According to r2SCAN meta-GGA, As2Ca2MgMn2O2 [I4/mmm] has a magnetic polarization (J = μ_0M) from r2SCAN of 0.00 T.